Simulation summary

CuB4O7 (Cmcm); r²SCAN+U, quasi-harmonic to first order; c-axis thermal expansion coefficient at 300 K (r2SCAN+U) 3.3 ×10⁻⁶ K⁻¹